Computed values

Formula & Space group & System & Theory & Remark & Result \\
\hline
amorphous HfO2 with 6.7 OH per nm² & - & inhibitor layer of hexanethiol (bound by HexSH + OH* → C6H13S* + H2O), 1.19 nm² cell & ωB97M-V//r²SCAN+rVV10 & r2SCAN+rVV10 missed its lab check on layers' densities and losses; one patch of a glass that a learned potential made; the full layer is unfavourable at 200 °C and 100 Pa & areal density at saturation (limit: no sites left, or further molecules bound more than 0.8 eV less strongly than the first) 4.2 molecules per nm² \\
sinoite (N$_{2}$OSi$_{2}$) & - & missing nitrogen atom paired with a fluorine-on-oxygen substitution (v$_{N}$–F$_{O}$), charge -2, atom: F with 1 Si at 1.71 Å, part of the defect & PBEsol ΔSCF on r²SCAN geometries & such values missed their lab check, which had only other elements & F 1s BE shift referenced to the fluorine-on-oxygen defect with charge +1 -5.80 eV \\
fluorinated wurtzite ZnO(10$\bar{1}$0) with 11.9 F/nm² & - & ligand transfer F* + SiCl4 → Cl* + SiFCl3, which hands Cl to a top Zn atom (originally bonded to 4 F and 1 O; already with 1 Cl in place of as many F), surface unit cell of 1.34 nm² & r²SCAN+rVV10 & the surface is metastable, as it has a lower form & length of the newly formed Cl-Zn bond in the product 2.31 Å \\
polar orthorhombic Hf$_{0.5}$Zr$_{0.5}$O$_{2}$ (space group Pca2_1) with 6.25% of the cations replaced by Sc and 3.12% by W & - & fully relaxed Zr$_{15}$Hf$_{14}$Sc$_{2}$WO$_{64}$ supercell, one special quasi-random structure & r²SCAN+rVV10 & - & volume per cation 33.37 Å3; average polar distortion amplitude per anion, measured from the fluorite positions 0.284 Å \\
appearance of Cl⁺ from gaseous CHFClI under electron impact (co-products: CHFI + 2 e⁻) & - & - & CCSD(T)//ωB97X-D3(BJ) & - & 0 K thermochemical threshold energy 16.29 eV \\
AlN & P63mc & wurtzite structure, in tension along [2-1-10], other stresses relaxed & RPBE & - & σ$_{true}$ (tension, ε = 1%) 3.05 GPa; σ$_{true}$ (tension, ε = 2.5%) 7.36 GPa; σ$_{true}$ (tension, ε = 5%) 13.8 GPa; σ$_{true}$ (tension, ε = 7.5%) 19.5 GPa; σ$_{true}$ (tension, ε = 10%) 24.4 GPa; σ$_{true}$ (tension, ε = 12.5%) 28.5 GPa \\
the reaction CH3CH2CH2* → CH3CH2CH* + H* on Co(0001) & - & - & rev-vdW-DF2 & - & d(C–H) at the transition state for the bond being cleaved 1.61 Å; absolute value of the transition-state imaginary frequency, frozen slab 791 cm-1; Bader charge on the adsorbate in the transition state (net) -0.41 e; ZPE(TS) − ZPE(reactant state) -0.12 eV \\
Ni(EtCp)2 adsorbed on Si-terminated NiSi2(111) & - & - & r²SCAN+rVV10//rev-vdW-DF2 & the same calculation in rev-vdW-DF2 missed its lab check & ΔE$_{ads}$ (negative for stable adsorption) -1.45 eV; formation energy (reference species: Ni(s), CH$_{4}$(g), H$_{2}$(g)) 15.17 eV \\
Al$_{0.75}$Sc$_{0.25}$N (wurtzite), O content 6.25% of anion sites, compensating cation vacancies 2.08% of cation sites & - & (0001) film, +2% biaxial strain, one Al$_{35}$Sc$_{12}$N$_{45}$O$_{3}$ SQS & r²SCAN+rVV10 & not checked against measurements & a 3.286 Å; c lattice parameter 4.898 Å \\
O vacancy in low-density a-InGaZnO$_{4}$ (density 4.75 g/cm³) & - & number of atoms: 168, sample index: 2 & DD-PBE0 + transition-state theory with r²SCAN prefactors & a learned potential made the glass; not checked against measurements; the highest saddle's energy is only estimated & E$_{a}$ of defect diffusion in charge state +2, 100–400 °C 1.97 eV; log10 of the pre-exponential factor of the diffusion coefficient in cm²/s, q = +2, from 100 to 400 °C 0.0 \\
*CH$_{3}$CH$_{2}$CH$_{2}$ → *CH$_{3}$CHCH$_{2}$ + *H on Al$_{3}$Ta(110) (Al-terminated) & - & - & harmonic transition-state theory on rev-vdW-DF2 & this method missed its lab check on barriers & log10 k$_{f}$(200 °C) in s⁻¹ 2.9; log10 k$_{f}$(300 °C) in s⁻¹ 4.7; log10 k$_{f}$(400 °C) in s⁻¹ 6.0; log10 of the reverse reaction rate per site in s⁻¹ at unit coverages and 300 °C 10.9 \\
isolated Ni⁰–Os⁰ atom pair & - & lowest electronic state found, classical scattering, repulsive part of the potential, Ni projectile on a stationary Os target, lab-frame energy & scalar-relativistic r²SCAN & not checked against measurements & nuclear stopping cross section per target atom at a projectile energy of 131 eV 191 eV Å²; nuclear stopping cross section per target atom at a projectile energy of 393 eV 380 eV Å²; nuclear stopping cross section per target atom at a projectile energy of 1309 eV 745 eV Å²; nuclear stopping cross section per target atom at a projectile energy of 3926 eV 1270 eV Å² \\
In$_{2}$O$_{3}$ with an amorphous structure & - & O atom (bonded to 3 In; to 4 In without the defect; 1.71 Å from the defect) at an O vacancy (charge +2; the missing O was bonded to 3 In; nearest metals In at 2.1 Å, In at 2.1 Å, In at 2.3 Å, In at 3.5 Å and In at 3.6 Å) & LAK on r²SCAN geometries & such values missed their lab check; a learned potential made the glass; includes a lasting rearrangement of the glass & ¹⁷O quadrupolar coupling constant C_Q 4.21 MHz \\
Hf$_{0.25}$Zr$_{0.75}$O$_{2}$:Ca (Pca2₁, 3.12% cation-site substitution, 1.56% of O sites vacant for charge balance) & - & unstressed, one Zr$_{24}$Hf$_{7}$CaO$_{63}$ special quasi-random structure, single-domain, long axis labelled 1, positive 3 along the polarization relative to the fluorite parent phase & r²SCAN & not checked against measurements & e33 piezoelectric coefficient -1.27 C/m2; e31 piezoelectric coefficient -1.59 C/m2; e32 piezoelectric coefficient -1.73 C/m2; e15 piezoelectric coefficient -0.25 C/m2; e24 piezoelectric coefficient 0.66 C/m2 \\
surface step CH$_{3}$CH$_{2}$OH* + F* → CH$_{3}$CH$_{2}$O* + HF* on the (111) face of iridium & - & - & harmonic transition-state theory on rev-vdW-DF2 & this method missed its lab check on barriers & log10 of the reverse reaction rate per site in s⁻¹ at unit coverages and 300 °C 12.8 \\
the reaction SiHCH3* → SiCH3* + H* on Co/Si-terminated CoSi2(110) & - & - & optB88-vdW//rev-vdW-DF2 & not checked against measurements & reaction energy with each species adsorbed separately -0.24 eV \\